DFT results

Crystal; Space group; Method; Maximum TSM electromechanical coupling k² [%]; max. e31,f (clamped film) [C/m²]; Largest piezoelectric energy harvesting (PEH) figure of merit [GPa]
copper niobium vanadium selenide Cu6NbVSe8; P-42m; r2SCAN; 1.1; 0.15; 0.33
cadmium zinc sulfide Cd3ZnS4; P-43m; r2SCAN; 2.9; 0.29; 1.0
F6 O1 Sn4; P212121; r2SCAN; 2.2; 0.24; 0.41
Cu2 S3 Se1 Si1 Zn1; Cm; r2SCAN; 0.3; 0.10; 0.1
Al2 Mg1 Se2 Te2; P1; r²SCAN+rVV10 and r²SCAN; 1.6; 0.17; 0.4
scandium vanadium molybdenum oxide Sc2VMoO6; R3; r²SCAN+U and HSE06; 8.0; 1.17; 9.8
yttrium tungsten oxide Y2WO6; P212121; r2SCAN; 1.7; 0.69; 3.0
calcium zinc nickel fluoride CaZnNiF6; P42nm; r²SCAN+U and HSE06; 0.0; 0.02; 0.01
strontium vanadium molybdenum oxide SrVMoO6; P1; r²SCAN+U and HSE06; 3.2; 0.72; 2.5
Cu3 Nb1 Se3 Te1; R3m; r2SCAN; 1.0; 0.16; 0.38
Al2TeSe2; I41md; r²SCAN+rVV10 and r²SCAN; 0.5; 0.12; 0.25
MgSnP2; I-42d; r2SCAN; 0.4; 0.12; 0.2
magnesium mercury sulfide MgHg4S5; I-4m2; r²SCAN+rVV10 and r²SCAN; 11.2; 0.77; 3.8
zinc indium aluminum oxide Zn3InAlO6; R3m; r2SCAN; 0.7; 0.26; 0.8
Ag2 La2 O2 S1 Te1; P4mm; r2SCAN; 1.1; 0.23; 0.28
GdCr3(BO3)4; R32; r²SCAN+U and HSE06; 7.9; 1.18; 15.5
Al1 O4 P1; I-4; r2SCAN; 4.1; 0.33; 3.3
Ag2 Ba1 F2 Sr1 Te2; P4mm; r2SCAN; 0.4; 0.15; 0.19
magnesium hafnium vanadium oxide MgHfV2O6; P1; r²SCAN+U and HSE06; 2.2; 0.86; 6.1
Cd(OH)Cl; P63mc; r²SCAN+rVV10 and r²SCAN; 14.5; 0.71; 7.1
MgHg3Te4; Pmn21; r²SCAN+rVV10 and r²SCAN; 0.4; 0.15; 0.15
sodium niobium oxide NaNbO3; R3c; r2SCAN; 65.1; 7.29; 61.0
Zr2(PO4)2(SO4); Cc; r2SCAN; 0.2; 0.08; 0.09
Cr4 F11 O1; P2; r²SCAN+U and HSE06; 0.1; 0.05; 0.04